ordered Sn$_{0.5}$Si$_{0.5}$O$_2$ (space group Cmmm, No. 65), on the lattice of SnGeO4
functional: CHGNet 0.3.0 (machine-learned potential)
bulk modulus: 133 GPa

ZrCrN$_2$ (space group P-6m2, No. 187)
functional: PBEsol
formation energy: -0.92 eV/atom

KFeVO$_4$ (space group Cmcm, No. 63)
functional: PBE+U
volume: 14.4 Å³/atom

AgAl$_3$ (space group P4/mmm, No. 123)
functional: r2SCAN
lowest optical phonon at the zone centre (negative if imaginary): 76.64 cm⁻¹

MoReP$_2$Cl$_2$ (space group P-6m2, No. 187)
functional: PBE+D3(BJ)
lattice constant a: 2.982 Å
lattice constant c: 12.83 Å
density: 6.973 g/cm³
mean distance to the nearest neighbour: 2.501 Å
shortest distance from P to its first shell of neighbours: 2.464 Å
longest distance from P to its first shell of neighbours: 2.464 Å

CuPt-ordered Ga$_{0.5}$Al$_{0.5}$As
functional: GFN1-xTB (tight binding)
shear modulus (Hill average): 22.71 GPa
Young's modulus (Hill average): 59.32 GPa
elastic constant C11: 74.11 GPa
elastic constant C12: 31.12 GPa
elastic constant C13: 32.63 GPa
elastic constant C33: 132.2 GPa

CuIn (space group R-3m)
functional: PBE+D3(BJ)
remark: doubtful: it includes the strain energy of another functional's geometry
formation energy: 0.22 eV/atom

AlIn3P4 (space group P-43m)
functional: PBEsol
electron effective mass: 0.11 m_e

lanthanum hexaboride (space group Pm-3m, No. 221)
functional: PBE
lowest optical phonon at the zone centre (negative if imaginary): 181.5 cm⁻¹

NaMg (space group Pmmn)
functional: PBEsol
density of states within about 0.2 eV of the Fermi level: 0.444 states/eV per atom

BaHgGeSe$_4$ (space group Ama2, No. 40), +3.6% shear strain between [001] and [010]
functional: PBEsol
electron effective mass: 0.47 m_e

double perovskite barium indium tantalate
functional: LDA
remark: doubtful: it includes the strain energy of another functional's geometry
formation energy: -3.15 eV/atom

InGaSeTe, sheet, +2.4% biaxial strain in its plane
functional: PBEsol
electron effective mass: 0.17 m_e

NaPdSi$_2$ (space group Cmcm, No. 63)
functional: PET-OMat-S (machine-learned potential)
volume: 18.5 Å³/atom

Ti$_3$VC$_4$ (space group Pm-3m, No. 221)
functional: SevenNet-0 (machine-learned potential)
formation energy: -0.79 eV/atom

ordered TiSe$_{0.5}$S$_{0.5}$ (space group Pmc2$_1$, No. 26)
functional: WC
density of states within about 0.2 eV of the Fermi level: 0.531 states/eV per atom